Computed values

| compound | space group | system | theory | result |
|---|---|---|---|---|
| Nb1 Se7 Te1 W3 | #156 | - | r2SCAN+D3(BJ) | a 3.365 Å; unit-cell parameter c 26.18 Å |
| K1 Li2 Lu1 Sb2 | #164 | Mg-on-Li substitution, 1 in 18 | DFT (r2SCAN) | a 4.642 Å; unit-cell parameter c 8.637 Å; avg. dopant–NN distance (3 neighbors) 2.751 Å; change in cell volume per atom 0.453 % |
| Ag2 Mg1 Se4 Sn1 | #5 | - | DFT (r2SCAN) | a 8.630 Å; b 11.75 Å; unit-cell parameter c 6.102 Å; mass density 5.119 g/cm^3; avg. NN distance rNN 2.583 Å; average bond length from Sn to its 4 closest atoms 2.556 Å |
| Mg5STe4 | I-4m2 | - | hybrid DFT (HSE06) | a 4.472 Å; unit-cell parameter c 31.09 Å; mass density 3.547 g/cm^3; avg. NN distance rNN 2.702 Å; average bond length from S to its 4 closest atoms 2.523 Å |